{"compound": "Ti₂Si₃", "space_group": "No. 194", "method": "HSE06 hybrid DFT", "remark": "without LO-TO splitting", "top zone-centre optical mode [cm⁻¹]": 428}
{"compound": "GaO", "space_group": "Immm", "system": "+1.5% biaxial strain in the (001) plane", "method": "DFT (PBEsol)", "d_max from O to its first coordination shell [Å]": 2.116, "lattice strain perpendicular to the (001) planes [%]": -0.845}
{"compound": "ZnAg3", "space_group": "Pmmm", "system": "on the lattice of MgAg3", "method": "HSE06 hybrid DFT", "electronic DOS in a window of about ±0.2 eV centered on the Fermi energy [states/eV per atom]": 0.252, "average Fermi velocity [10⁵ m/s]": 12.40}
{"compound": "Cu3Au-type MnPt₃", "system": "+1% biaxial strain in the (111) plane", "method": "r2SCAN meta-GGA", "calculated band gap [eV]": 0.00}
{"compound": "VWS₂Te₂", "space_group": "No. 156", "method": "r2SCAN+rVV10", "density ρ [g/cm3]": 7.079, "nearest-neighbor distance averaged over all atoms [Å]": 2.498, "lattice constant a [Å]": 3.371, "c-axis lattice parameter [Å]": 13.21, "average distance from the V site to its 3 nearest neighbors [Å]": 2.354}
{"compound": "Ga₂Al₄P₅As", "space_group": "No. 156", "method": "GFN1-xTB (tight binding)", "V/N [A^3/atom]": 21.8}
{"compound": "Li₂TeIBr₅", "space_group": "No. 8", "method": "r2SCAN+D3(BJ)", "V/N [A^3/atom]": 29.0}
{"compound": "Tl2PbCl4", "space_group": "C2/m", "method": "SevenNet-0 (machine-learned potential)", "remark": "doubtful: it relaxed to a cell whose proportions differ from the given one's by over 8%", "V/N [A^3/atom]": 34.7}
{"compound": "Ga₄B₂As₃Sb₃", "space_group": "No. 156", "system": "+1% biaxial strain in the (0001) plane", "method": "HSE06 hybrid DFT", "strain energy [meV per atom]": 1.998, "mean in-plane normal stress in the tension-positive convention [GPa]": 1.384}
{"compound": "MoMn₅", "space_group": "No. 12", "method": "DFT (PBEsol)", "formation energy from the elements [eV atom⁻¹]": 0.11}
{"compound": "ZrTiSi", "space_group": "No. 129", "method": "DFT (PBEsol)", "formation energy from the elements [eV atom⁻¹]": -0.84}
{"compound": "Pt4S2Se5Te", "space_group": "P3m1", "system": "+1.5% biaxial strain in the (0001) plane", "method": "r2SCAN+D3(BJ)", "lattice strain perpendicular to the (0001) planes [%]": -3.018}